First-principles data

With r²SCAN + T-matrix, we obtain for Co on In's site in zinc-blende InAs [F-43m] (charge -1, 3 unpaired electrons) (remark: not checked against measurements; the defect's scattering is probably a little low; a charged defect's resonance can depend on the cell's size; leaves out scattering by the defect's spin or reorientation; the host's gap nearly or wholly closes in this functional) a minimum resonant phonon-scattering frequency, sharp or broad, from the phase shifts δ(ω) of 1.9 THz.
With r²SCAN + T-matrix, we obtain for Pt incorporated on the Ga sublattice in indium gallium zinc oxide (ZnInGaO₄) [R3m, No. 160] (ordered approximant, charge state q = -1, with Pt off-centering) (remark: not checked against measurements; the defect's scattering is probably a little low; a charged defect's resonance can depend on the cell's size; the real, disordered material conducts heat much less well) a minimum resonant phonon-scattering frequency, sharp or broad, from the phase shifts δ(ω) of 2.2 THz.
With PBEsol (partly with r²SCAN force constants) + T-matrix, we obtain for Fe incorporated on the C sublattice in zinc blende silicon carbide (q = +2, 2 unpaired spins, Fe relaxed into an interstitial-vacancy-like geometry) (remark: not checked against measurements; the defect's scattering is probably a little low; a charged defect's resonance can depend on the cell's size; leaves out scattering by the defect's spin or reorientation; from a small supercell, whose images affect the defect strongly; rough, as it relaxed to another structure than r2SCAN's; that move may be an artifact of one k-point; rough, as its distortion may be an artifact of one k-point; sensitive to a small gap between the defect's levels) a minimum resonant phonon-scattering frequency, sharp or broad, from the phase shifts δ(ω) of 3.7 THz.